First-principles data

We ran hybrid DFT (HSE06) on Si replacing Zr in the TiN(001) / a-ZrO2 / TiN(001) stack with 5.2 O atoms per nm² in excess (mixed N/O site (1 N, 6 O), 2.5 Å from the electrode's outermost plane at interface 1, 8.6×10¹³ cm⁻²) (remark: one site in one model; includes a wider rearrangement of the stack; only its sign was checked against measurements) and found that its shift of the electron barrier (positive if the effective work function rises) is -0.02 eV. We ran PBEsol (partly with r2SCAN force constants) + T-matrix and Boltzmann transport on a P interstitial in β-Ga2O3 (charge state +5, free-carrier scattering neglected, defect concentration 1 × 10²⁰ cm⁻³, directionally averaged) (remark: the same calculation in r2SCAN missed its lab check on dopants that give free carriers; the defect's scattering is probably a little low; probably a little high, from the phonon mesh; rough, as a distortion around the defect is nearly unstable) and found that its reduction of the lattice thermal conductivity at 300 K is 53 % and its added thermal resistivity at 300 K is 67 m K/kW.